First-principles data

r2SCAN+U gives GeH6NiO6 (P2_1) a K_0 of 85 GPa.
DFT (r2SCAN) gives the (0001) surface of PbAs2O6 (P-31m) an ionization energy of 5.63 eV.